Simulation summary

- CsNa2Sb (Fm-3m, cubic): DFT-r2SCAN D_calc 3.81 g/cm³, energy above the lowest-energy combination of other phases 53 meV atom⁻¹, energy of cohesion 1.86 eV/atom